DFT results

With PBEsol, we obtain for ordered W0.5Mo0.5O3 (Pmma) a volume of 13.9 Å3/atom.